| crystal | symmetry | system | method | remark | E_vac − E_CBM [eV] |
|---|---|---|---|---|---|
| hafnium titanium tin sulfide HfTiSnS6 | R3, no. 146 | isolated sheet, 1L | rVV10 | doubtful | 6.08 |
| magnesium lead tin sulfide MgPb2Sn2S5 | R3m, no. 160 | (11-20) surface, 4.0 Å thick film | r2SCAN meta-GGA | - | 2.90 |
| (100)-oriented In6 P1 Sb5 surface | C2, no. 5 | 6.8 Å thick film | MS-PBEl | - | 4.31 |
| Hf3 S3 Se5 Ti1 | Pm, no. 6 | isolated sheet, 1L | rVV10 | - | 5.48 |
| Ba3GeO | Pnma | (100) surface, 11.3 Å film | r2SCAN+rVV10 | - | 1.75 |
| (110)-oriented cubic Rb3Bi surface | Fm-3m, no. 225 | 9.5 Å thick film | r2SCAN meta-GGA | - | 2.47 |
| (010)-oriented Al1 As2 Ga3 N2 surface | Cm, no. 8 | 8.9 Å thick film | r2SCAN meta-GGA | - | 4.30 |
| Bi2 S3 Sb2 Te3 | Pm, no. 6 | isolated sheet, 2 ML | PBEsol+D3(BJ) | - | 4.74 |
| As1 Cl1 Se1 | P6_3mc, no. 186 | isolated sheet, 1L | r2SCAN+D3(BJ) | doubtful | 5.30 |
| BaScAuTe3 | P21/m | (001) surface, 9.6 Å film | GGA-PBEsol | - | 4.21 |
| HfZrTiS6 | - | Cl substituting for S (next to 2 Hf and 1 Zr) in a sheet, 5.56% Cl | HSEsol | doubtful: the k-mesh, or the interpolation on it, may be too coarse | 5.08 |
| potassium indium bromide K4InBr5 | I4/m, no. 87 | (001) surface, 6.5 Å thick film | r2SCAN+D4 | - | 1.00 |
| RbC | Pnma | (010) surface, 9.4 Å film | r2SCAN meta-GGA | - | 0.41 |
| (001)-oriented intermetallic SrMgSn surface | Pnma, no. 62 | 8.7 Å thick film | PBEsol+D3(BJ) | - | 1.45 |
| potassium sodium thallium oxide KNaTl2O2 | Cm, no. 8 | (010) surface, 5.3 Å thick film | r2SCAN+D3(BJ)-ATM | - | 2.43 |
| (100)-oriented stannite Cu2HgGeTe4 surface | - | 15.3 Å thick film | HSEsol+SOC | - | 4.66 |
| (010)-oriented Ag2 Se3 Si1 surface | P2_1/c, no. 14 | 6.9 Å thick film | r2SCAN+rVV10 | - | 3.87 |
| Pt3 S5 Se1 | Cm, no. 8 | isolated sheet, 2 ML | mTASK | doubtful | 3.92 |
| (100)-oriented Sc2 Se2 Te1 surface | Immm, no. 71 | 3.9 Å thick film | GGA-PBEsol | - | 4.34 |
| (110)-oriented Ge1 In2 S1 surface | I-42d, no. 122 | 8.5 Å thick film | GGA-PBEsol | - | 3.96 |
| (110)-oriented zircon-type ytterbium vanadate surface | - | 9.9 Å thick film | r2SCAN meta-GGA | doubtful; 4f levels left out | 5.00 |
| (010)-oriented Bi3 P1 S3 surface | P2_1/m, no. 11 | 4.1 Å thick film | DFT-LDA | - | 4.29 |
| potassium lithium zinc telluride KLiZnTe2 | I-4m2, no. 119 | (100) surface, 17.3 Å thick film | r2SCAN+D3(BJ)-ATM | - | 2.70 |
| (001)-oriented beryllium diphosphide surface | P2_1/c, no. 14 | 10.3 Å thick film | HSE12s | - | 4.83 |
| (100)-oriented Cu2 Ge1 S1 Se2 surface | Cmc2_1, no. 36 | 17.3 Å thick film | HSEsol+SOC | - | 4.20 |
| Ga3AlN2P2 | R3m | (11-20) surface, 5.3 Å film | GGA-PBEsol | - | 4.58 |
| tin germanide SnGe3 | R3m, no. 160 | (11-20) surface, 4.2 Å layer with hydrogen surface passivation | GGA-PBEsol | - | 3.29 |
| (100)-oriented Be1 Si1 Te4 Tl2 surface | I-42m, no. 121 | 12.5 Å thick film | MS0 | - | 4.90 |
| (100)-oriented Ge3 Ni2 O8 surface | C2/m, no. 12 | 4.7 Å thick film | r2SCAN meta-GGA | - | 3.83 |
| (11-20)-oriented Ga4 In1 P1 Sb4 surface | R3m, no. 160 | 8.6 Å thick film | GGA-PBEsol | - | 4.04 |
| (11-20)-oriented Al2 As1 In2 P3 surface | P3m1, no. 156 | 6.1 Å thick film | HSE06 hybrid DFT | - | 4.14 |
| Cs2TiF4Cl2 | C2/m | (010) surface, 10.3 Å film | r2SCAN meta-GGA | - | 3.83 |